{"compound": "FeMn₂Ge", "space_group": "Ama2, orthorhombic", "system": "(100) face, 6.2 Å thin film", "method": "PBEsol", "remark": "doubtful", "workfunction [eV]": 4.7}
{"compound": "GeAs", "system": "Al dopant on a Ge site (AlGe) (site 3 of 3) in a sheet, 8.33% Al doping", "method": "r²SCAN", "workfunction [eV]": 5.6}